Computed values

1. MgBa2AsP [Cmc21, no. 36]: r2SCAN+rVV10 highest phonon frequency 319 cm-1, highest longitudinal phonon frequency at gamma 319 cm-1, mean phonon frequency 146 cm-1, Debye temperature of the mean phonon frequency 280 K, widest phonon gap 6 cm-1, zero point energy 27.2 meV/atom
2. Sr2CaSe3 [P-3m1]: r2SCAN+rVV10 highest phonon frequency 250 cm-1, highest longitudinal phonon frequency at gamma 250 cm-1, mean phonon frequency 131 cm-1, Debye temperature of the mean phonon frequency 251 K, widest phonon gap 0 cm-1, zero point energy 24.3 meV/atom
3. Cs5CdNi4F15 [P63/mmc]: r2SCAN+U highest phonon frequency 486 cm-1, mean phonon frequency 212 cm-1, Debye temperature of the mean phonon frequency 407 K, widest phonon gap 27 cm-1, zero point energy 39.4 meV/atom, isochoric specific heat at 298 K 0.432 J/(g K)
4. SnAg2BaS4 [I222, no. 23]: DFT (r2SCAN) highest phonon frequency 368 cm-1, highest longitudinal phonon frequency at gamma 368 cm-1, mean phonon frequency 157 cm-1, Debye temperature of the mean phonon frequency 301 K, widest phonon gap 56 cm-1, zero point energy 29.1 meV/atom
5. CrVO4-type vanadium(III) orthophosphate [Cmcm, no. 63]: r2SCAN+U highest phonon frequency 1166 cm-1, highest longitudinal phonon frequency at gamma 1165 cm-1, mean phonon frequency 510 cm-1, Debye temperature of the mean phonon frequency 977 K, widest phonon gap 162 cm-1, zero point energy 94.8 meV/atom
6. columbite-type MgV2O6 [Pbcn]: DFT (r2SCAN) highest phonon frequency 959 cm-1, mean phonon frequency 420 cm-1, Debye temperature of the mean phonon frequency 806 K, widest phonon gap 0 cm-1, zero point energy 78.1 meV/atom, isochoric specific heat at 298 K 0.719 J/(g K)
7. LaCsS2 [R-3m, no. 166]: r2SCAN+rVV10 highest phonon frequency 279 cm-1, highest longitudinal phonon frequency at gamma 279 cm-1, mean phonon frequency 139 cm-1, Debye temperature of the mean phonon frequency 268 K, widest phonon gap 21 cm-1, zero point energy 25.9 meV/atom
8. Ag2Y2Te3Se [Cm, no. 8]: r2SCAN+rVV10 highest phonon frequency 214 cm-1, highest longitudinal phonon frequency at gamma 214 cm-1, mean phonon frequency 105 cm-1, Debye temperature of the mean phonon frequency 201 K, widest phonon gap 0 cm-1, zero point energy 19.5 meV/atom